DFT results

We ran r2SCAN with half a core hole on an O atom (of a hydroxyl; neighbours In at 2.14 Å (which has 6 O), In at 2.25 Å (6 O), In at 2.30 Å (6 O); H at 0.989 Å; 0.99 Å from the defect) at interstitial H (charge +1; as a hydroxyl; nearest metals In at 2.4 Å, In at 2.6 Å, In at 2.7 Å, In at 2.8 Å and In at 3.1 Å) in amorphous oxide with a metal composition of In:Ga:Zn = 10:1:1 (broadening = 1 eV, energy calibrated to expt. ZnO peak) (remark: not checked against measurements; a learned potential made the glass) and found that its O K-edge XANES peak height (absolute cross section, peak 1 of 2) is 0.87 Mb and its peak absorption cross section at the oxygen K edge (2nd peak out of 2) is 1.12 Mb.
When an O atom (neighbours Ga at 1.81 Å (which has 4 O), Ga at 1.84 Å (5 O), Zn at 2.06 Å (4 O); 3.53 Å from the defect) at an O vacancy (charge 0; the missing O was bonded to 2 Ga and 1 Zn; nearest metals Ga at 1.4 Å, Ga at 1.6 Å, Zn at 2.4 Å, Ga at 3.1 Å and Ga at 3.3 Å) in non-crystalline Ga-Zn oxide of metal composition Ga:Zn = 2:1 (broadening = 1 eV, energy calibrated to expt. ZnO peak) is calculated with r2SCAN with a full core hole (remark: not checked against measurements; a learned potential made the glass), the O K-edge XANES peak height (absolute cross section, peak 1 of 4) is 0.98 Mb, the peak absorption cross section at the oxygen K edge (2nd peak out of 4) is 0.67 Mb, the oxygen K-edge X-ray absorption cross section at peak 3 of 4 is 0.57 Mb and the σ_abs at the 4th of 4 O K-edge maxima is 0.35 Mb.
We ran r2SCAN with half a core hole on an O atom (neighbours Ga at 1.83 Å (which has 4 O), Ga at 1.92 Å (4 O), Ga at 2.15 Å (5 O)) in amorphous In-Ga-Zn oxide (In:Ga:Zn = 1:4:1) (defect-free, quenched sample 2, 1 eV broadening, energy scale calibrated to ZnO's measured peak) (remark: not checked against measurements; a learned potential made the glass) and found that its O K-edge XANES peak height (absolute cross section, peak 1 of 3) is 0.99 Mb, its peak absorption cross section at the oxygen K edge (2nd peak out of 3) is 1.29 Mb and its oxygen K-edge X-ray absorption cross section at peak 3 of 3 is 0.84 Mb.
When an O atom (neighbours Zn at 1.91 Å (which has 4 O), In at 2.06 Å (5 O), In at 2.14 Å (4 O); 3.15 Å from the defect) at an O vacancy (charge 0; the missing O was bonded to 1 In and 3 Zn; nearest metals In at 1.4 Å, Zn at 1.9 Å, Zn at 2.0 Å, Zn at 2.2 Å and Zn at 3.2 Å) in amorphous oxide with a metal composition of In:Ga:Zn = 2:1:3 (broadening = 1 eV, energy calibrated to expt. ZnO peak) is calculated with LAK with a full core hole on r2SCAN geometries (remark: not checked against measurements; a learned potential made the glass), the O K-edge XANES peak height (absolute cross section, peak 1 of 4) is 0.90 Mb, the peak absorption cross section at the oxygen K edge (2nd peak out of 4) is 0.73 Mb, the oxygen K-edge X-ray absorption cross section at peak 3 of 4 is 0.46 Mb and the σ_abs at the 4th of 4 O K-edge maxima is 0.45 Mb.
We ran LAK with a full core hole on r2SCAN geometries on an O atom (neighbours Zn at 1.97 Å (which has 4 O), In at 2.07 Å (5 O), Zn at 2.07 Å (4 O), In at 2.20 Å (5 O)) in amorphous phase of InGaZnO4 (270 K/ps quench) (undefected host, quenched structure no. 5, broadening width 1 eV, energies corrected to reproduce the experimental peak in ZnO) (remark: not checked against measurements; a learned potential made the glass) and found that its O K-edge XANES peak height (absolute cross section, peak 1 of 3) is 0.94 Mb, its peak absorption cross section at the oxygen K edge (2nd peak out of 3) is 1.18 Mb and its oxygen K-edge X-ray absorption cross section at peak 3 of 3 is 0.38 Mb.
When an O atom (neighbours Zn at 1.99 Å (which has 4 O), In at 2.10 Å (5 O), In at 2.15 Å (5 O)) in non-crystalline In-Zn oxide of metal composition In:Zn = 2:1 (undefected host, quenched structure no. 1, broadening width 1 eV, energies corrected to reproduce the experimental peak in ZnO) is calculated with r2SCAN with half a core hole (remark: not checked against measurements; a learned potential made the glass), the O K-edge XANES peak height (absolute cross section, peak 1 of 4) is 0.97 Mb, the peak absorption cross section at the oxygen K edge (2nd peak out of 4) is 0.85 Mb, the oxygen K-edge X-ray absorption cross section at peak 3 of 4 is 0.74 Mb and the σ_abs at the 4th of 4 O K-edge maxima is 0.45 Mb.
We ran r2SCAN with half a core hole on an O atom (neighbours Zn at 1.96 Å (which has 4 O), In at 1.99 Å (4 O), In at 2.07 Å (5 O)) in amorphous In-Ga-Zn oxide (In:Ga:Zn = 3:2:1) (defect-free, quenched sample 2, 1 eV broadening, energy scale calibrated to ZnO's measured peak) (remark: not checked against measurements; a learned potential made the glass) and found that its O K-edge XANES peak height (absolute cross section, peak 1 of 3) is 0.72 Mb, its peak absorption cross section at the oxygen K edge (2nd peak out of 3) is 1.06 Mb and its oxygen K-edge X-ray absorption cross section at peak 3 of 3 is 0.44 Mb.
When an O atom (of a hydroxyl; neighbours In at 2.14 Å (which has 5 O), In at 2.22 Å (6 O), In at 2.33 Å (5 O); H at 1.001 Å; 1.0 Å from the defect) at interstitial H (charge +1; as a hydroxyl; nearest metals In at 2.5 Å, In at 2.6 Å, In at 2.7 Å, In at 2.9 Å and In at 3.0 Å) in non-crystalline In-Zn oxide of metal composition In:Zn = 5:1 (broadening = 1 eV, energy calibrated to expt. ZnO peak) is calculated with r2SCAN with half a core hole (remark: not checked against measurements; a learned potential made the glass), the O K-edge XANES peak height (absolute cross section, peak 1 of 2) is 0.83 Mb and the peak absorption cross section at the oxygen K edge (2nd peak out of 2) is 1.51 Mb.
We ran r2SCAN with half a core hole on an O atom (neighbours Zn at 1.89 Å (which has 3 O), Zn at 1.98 Å (4 O), Zn at 2.08 Å (4 O), Zn at 2.12 Å (4 O)) in non-crystalline Ga-Zn oxide of metal composition Ga:Zn = 1:2 (undefected host, quenched structure no. 4, broadening width 1 eV, energies corrected to reproduce the experimental peak in ZnO) (remark: not checked against measurements; a learned potential made the glass) and found that its O K-edge XANES peak height (absolute cross section, peak 1 of 4) is 1.11 Mb, its peak absorption cross section at the oxygen K edge (2nd peak out of 4) is 0.95 Mb, its oxygen K-edge X-ray absorption cross section at peak 3 of 4 is 0.66 Mb and its σ_abs at the 4th of 4 O K-edge maxima is 0.57 Mb.
We ran r2SCAN with half a core hole on an O atom (neighbours Ga at 1.88 Å (which has 4 O), Zn at 2.01 Å (4 O), Zn at 2.06 Å (4 O), Zn at 2.17 Å (4 O)) in non-crystalline Ga-Zn oxide of metal composition Ga:Zn = 1:5 (undefected host, quenched structure no. 1, broadening width 1 eV, energies corrected to reproduce the experimental peak in ZnO) (remark: not checked against measurements; a learned potential made the glass) and found that its O K-edge XANES peak height (absolute cross section, peak 1 of 2) is 1.20 Mb and its peak absorption cross section at the oxygen K edge (2nd peak out of 2) is 0.38 Mb.
We ran r2SCAN with a full core hole on an O atom (neighbours Ga at 2.07 Å (which has 4 O), In at 2.16 Å (4 O), In at 2.18 Å (5 O), Zn at 2.18 Å (5 O); 2.15 Å from the defect) at an O vacancy (charge 0; the missing O was bonded to 2 In and 1 Ga; nearest metals In at 1.6 Å, Ga at 1.7 Å, In at 2.4 Å, Zn at 3.3 Å and In at 3.6 Å) in amorphous In-Ga-Zn oxide (In:Ga:Zn = 5:1:6) (1 eV broadening, energy scale calibrated to ZnO's measured peak) (remark: not checked against measurements; a learned potential made the glass; it may ionize in a larger cell) and found that its O K-edge XANES peak height (absolute cross section, peak 1 of 3) is 1.03 Mb, its peak absorption cross section at the oxygen K edge (2nd peak out of 3) is 0.52 Mb and its oxygen K-edge X-ray absorption cross section at peak 3 of 3 is 0.40 Mb.
When an O atom (of a hydroxyl; neighbours Ga at 1.89 Å (which has 4 O), Ga at 2.15 Å (5 O); H at 0.999 Å; 1.0 Å from the defect) at interstitial H (charge +1; as a hydroxyl; nearest metals Ga at 2.4 Å, Zn at 2.6 Å, Zn at 2.6 Å, Ga at 2.6 Å and Zn at 2.7 Å) in non-crystalline Ga-Zn oxide of metal composition Ga:Zn = 1:1 (broadening = 1 eV, energy calibrated to expt. ZnO peak) is calculated with LAK with a full core hole on r2SCAN geometries (remark: not checked against measurements; a learned potential made the glass), the O K-edge XANES peak height (absolute cross section, peak 1 of 3) is 0.85 Mb, the peak absorption cross section at the oxygen K edge (2nd peak out of 3) is 1.39 Mb and the oxygen K-edge X-ray absorption cross section at peak 3 of 3 is 0.38 Mb.
When an O atom (of a hydroxyl; neighbours Zn at 2.02 Å (which has 4 O), In at 2.15 Å (6 O), In at 2.26 Å (6 O); H at 1.003 Å; 1.0 Å from the defect) at interstitial H (charge +1; as a hydroxyl; nearest metals Zn at 2.2 Å, Zn at 2.5 Å, In at 2.6 Å, In at 2.6 Å and In at 2.8 Å) in non-crystalline In-Zn oxide of metal composition In:Zn = 1:2 (broadening = 1 eV, energy calibrated to expt. ZnO peak) is calculated with LAK with a full core hole on r2SCAN geometries (remark: not checked against measurements; a learned potential made the glass), the O K-edge XANES peak height (absolute cross section, peak 1 of 2) is 0.69 Mb and the peak absorption cross section at the oxygen K edge (2nd peak out of 2) is 1.48 Mb.
When an O atom (neighbours Zn at 1.95 Å (which has 4 O), Zn at 1.97 Å (4 O), In at 2.13 Å (6 O), In at 2.21 Å (6 O)) in amorphous oxide with a metal composition of In:Ga:Zn = 2:1:1 (undefected host, quenched structure no. 5, broadening width 1 eV, energies corrected to reproduce the experimental peak in ZnO) is calculated with r2SCAN with half a core hole (remark: not checked against measurements; a learned potential made the glass), the O K-edge XANES peak height (absolute cross section, peak 1 of 3) is 1.04 Mb, the peak absorption cross section at the oxygen K edge (2nd peak out of 3) is 1.15 Mb and the oxygen K-edge X-ray absorption cross section at peak 3 of 3 is 0.35 Mb.
We ran r2SCAN with a full core hole on an O atom (neighbours Ga at 1.87 Å (which has 4 O), In at 2.25 Å (5 O), In at 2.25 Å (5 O), In at 2.41 Å (6 O)) in amorphous oxide with a metal composition of In:Ga:Zn = 2:3:1 (undefected host, quenched structure no. 5, broadening width 1 eV, energies corrected to reproduce the experimental peak in ZnO) (remark: not checked against measurements; a learned potential made the glass) and found that its O K-edge XANES peak height (absolute cross section, peak 1 of 4) is 0.90 Mb, its peak absorption cross section at the oxygen K edge (2nd peak out of 4) is 1.07 Mb, its oxygen K-edge X-ray absorption cross section at peak 3 of 4 is 0.50 Mb and its σ_abs at the 4th of 4 O K-edge maxima is 0.40 Mb.
When an O atom (neighbours Ga at 1.87 Å (which has 5 O), In at 2.19 Å (5 O), In at 2.19 Å (6 O)) in non-crystalline In-Ga oxide of metal composition In:Ga = 2:1 (undefected host, quenched structure no. 3, broadening width 1 eV, energies corrected to reproduce the experimental peak in ZnO) is calculated with LAK with a full core hole on r2SCAN geometries (remark: not checked against measurements; a learned potential made the glass), the O K-edge XANES peak height (absolute cross section, peak 1 of 3) is 1.07 Mb, the peak absorption cross section at the oxygen K edge (2nd peak out of 3) is 0.77 Mb and the oxygen K-edge X-ray absorption cross section at peak 3 of 3 is 0.76 Mb.
When an O atom (neighbours In at 2.06 Å (which has 5 O), In at 2.15 Å (5 O), In at 2.20 Å (5 O), In at 2.33 Å (6 O)) in In2O3 in the amorphous phase (undefected host, quenched structure no. 6, broadening width 1 eV, energies corrected to reproduce the experimental peak in ZnO) is calculated with r2SCAN with a full core hole (remark: not checked against measurements; a learned potential made the glass), the O K-edge XANES peak height (absolute cross section, peak 1 of 2) is 1.20 Mb and the peak absorption cross section at the oxygen K edge (2nd peak out of 2) is 0.72 Mb.
We ran LAK with a full core hole on r2SCAN geometries on an O atom (neighbours Ga at 1.87 Å (which has 4 O), Zn at 2.07 Å (5 O), In at 2.12 Å (6 O), In at 2.30 Å (6 O)) in amorphous oxide with a metal composition of In:Ga:Zn = 4:2:3 (undefected host, quenched structure no. 6, broadening width 1 eV, energies corrected to reproduce the experimental peak in ZnO) (remark: not checked against measurements; a learned potential made the glass) and found that its O K-edge XANES peak height (absolute cross section, peak 1 of 4) is 1.04 Mb, its peak absorption cross section at the oxygen K edge (2nd peak out of 4) is 0.83 Mb, its oxygen K-edge X-ray absorption cross section at peak 3 of 4 is 0.87 Mb and its σ_abs at the 4th of 4 O K-edge maxima is 0.35 Mb.
We ran r2SCAN with half a core hole on the mean spectrum of 8 random O atoms in amorphous oxide with a metal composition of In:Ga:Zn = 4:1:1 (undefected host, quenched structure no. 5, broadening width 1 eV, energies corrected to reproduce the experimental peak in ZnO) (remark: not checked against measurements; a learned potential made the glass) and found that its O K-edge XANES peak height (absolute cross section, peak 1 of 2) is 0.98 Mb and its peak absorption cross section at the oxygen K edge (2nd peak out of 2) is 1.00 Mb.
When an O atom (of a hydroxyl; neighbours Zn at 1.94 Å (which has 4 O), In at 2.29 Å (5 O), In at 2.33 Å (6 O); H at 0.969 Å; 0.97 Å from the defect) at interstitial H (charge +1; as a hydroxyl; nearest metals Zn at 2.3 Å, Zn at 2.5 Å, In at 2.6 Å, In at 2.8 Å and In at 2.8 Å) in amorphous In-Ga-Zn oxide (In:Ga:Zn = 3:1:1) (1 eV broadening, energy scale calibrated to ZnO's measured peak) is calculated with r2SCAN with a full core hole (remark: not checked against measurements; a learned potential made the glass; includes a lasting rearrangement of the glass), the O K-edge XANES peak height (absolute cross section, peak 1 of 3) is 1.39 Mb, the peak absorption cross section at the oxygen K edge (2nd peak out of 3) is 0.81 Mb and the oxygen K-edge X-ray absorption cross section at peak 3 of 3 is 0.59 Mb.
We ran r2SCAN with half a core hole on an O atom (neighbours Ga at 1.81 Å (which has 4 O), Ga at 1.89 Å (5 O), Ga at 2.19 Å (5 O)) in amorphous Ga2O3 (defect-free, quenched sample 6, 1 eV broadening, energy scale calibrated to ZnO's measured peak) (remark: not checked against measurements; a learned potential made the glass) and found that its O K-edge XANES peak height (absolute cross section, peak 1 of 3) is 0.98 Mb, its peak absorption cross section at the oxygen K edge (2nd peak out of 3) is 0.83 Mb and its oxygen K-edge X-ray absorption cross section at peak 3 of 3 is 0.96 Mb.
We ran LAK with a full core hole on r2SCAN geometries on an O atom (neighbours Zn at 1.92 Å (which has 4 O), Ga at 1.99 Å (5 O), Ga at 2.09 Å (6 O), In at 2.18 Å (6 O)) in amorphous oxide with a metal composition of In:Ga:Zn = 1:2:1 (undefected host, quenched structure no. 8, broadening width 1 eV, energies corrected to reproduce the experimental peak in ZnO) (remark: not checked against measurements; a learned potential made the glass) and found that its O K-edge XANES peak height (absolute cross section, peak 1 of 2) is 1.08 Mb and its peak absorption cross section at the oxygen K edge (2nd peak out of 2) is 0.76 Mb.
When an O atom (neighbours Zn at 2.01 Å (which has 4 O), Ga at 2.17 Å (5 O), In at 2.18 Å (6 O), In at 2.27 Å (6 O)) in amorphous oxide with a metal composition of In:Ga:Zn = 2:1:2 (undefected host, quenched structure no. 5, broadening width 1 eV, energies corrected to reproduce the experimental peak in ZnO) is calculated with r2SCAN with half a core hole (remark: not checked against measurements; a learned potential made the glass), the O K-edge XANES peak height (absolute cross section, peak 1 of 3) is 1.10 Mb, the peak absorption cross section at the oxygen K edge (2nd peak out of 3) is 0.98 Mb and the oxygen K-edge X-ray absorption cross section at peak 3 of 3 is 0.97 Mb.
When an O atom (neighbours Ga at 1.86 Å (which has 4 O), Ga at 1.87 Å (4 O), In at 2.17 Å (6 O)) in amorphous oxide with a metal composition of In:Ga:Zn = 2:2:1 (undefected host, quenched structure no. 8, broadening width 1 eV, energies corrected to reproduce the experimental peak in ZnO) is calculated with r2SCAN with a full core hole (remark: not checked against measurements; a learned potential made the glass), the O K-edge XANES peak height (absolute cross section, peak 1 of 2) is 1.14 Mb and the peak absorption cross section at the oxygen K edge (2nd peak out of 2) is 0.96 Mb.